Simulation summary

| Crystal | Space group | System | Functional | Remark | Result |
|---|---|---|---|---|---|
| In3Ga4P3As4 | R3m | neutral In vacancy (next to 4 P), 42-atom cell | r2SCAN+D3(BJ) | doubtful: the moment doesn't fit the electron count, so bands are partly filled on this k-mesh | net spin moment of the cell 2.111 μB; largest spin moment on one atom 0.447 μB |
| SrRhF6 | R-3m | neutral F vacancy, 24-atom cell | HISS | - | net spin moment of the cell 2 μB; largest spin moment on one atom 0.719 μB |
| tetragonal GeSiO$_4$ | I$\bar{4}$, tetragonal | In substitutional on Si ($\mathrm{In_{Si}}$), x_In = 20% | PBEsol | - | net spin moment of the cell 1 μB; largest spin moment on one atom 0.146 μB |
| orthorhombic Ca$_2$Sb$_2$O$_7$ | Imma, orthorhombic | Ir substitutional on Sb ($\mathrm{Ir_{Sb}}$) (site 1 of 2), sublattice concentration 1/8 | r²SCAN | - | net spin moment of the cell 2 μB |